Na4Si3B3O12Br (space group P-43n) was studied in r²SCAN+rVV10, where its cell volume per atom equals 13 Å3/atom. CoAc2Si (space group R3m) was studied in r²SCAN+rVV10, where its cell volume per atom equals 30 Å3/atom. Within r²SCAN+U, WTl2O6 (space group P321) is found to have a cell volume per atom of 13 Å3/atom. HgCuTi2 (space group P4mm) was studied in DFT-r2SCAN, where its cell volume per atom equals 16 Å3/atom. Within DFT-r2SCAN, Cu2La2BaO7 (space group I4/mmm) is found to have a cell volume per atom of 13 Å3/atom. Within r²SCAN+U, CuLi3F6 (space group Ia-3) is found to have a cell volume per atom of 10 Å3/atom. Within r²SCANh, Ga16Bi7TlO36 (space group Pm) is found to have a cell volume per atom of 13 Å3/atom. Nb2Ni3Si (space group P21/m) was studied in DFT-r2SCAN, where its cell volume per atom equals 13 Å3/atom. Within DFT-r2SCAN, TaCsP2 (space group C2/c) is found to have a cell volume per atom of 36 Å3/atom. Within DFT-r2SCAN, AgCu4Th (space group F-43m) is found to have a cell volume per atom of 16 Å3/atom. Within DFT-r2SCAN, Ga2Au13 (space group P31m) is found to have a cell volume per atom of 17 Å3/atom. Within DFT-r2SCAN, Ga2Mn5B2 (space group Cmce) is found to have a cell volume per atom of 11 Å3/atom.